At the WC level, SrCaO4 (C2) (+3% biaxial strain in the (001) plane, other dimensions held) shows a calculated smallest direct gap of 3.205 eV.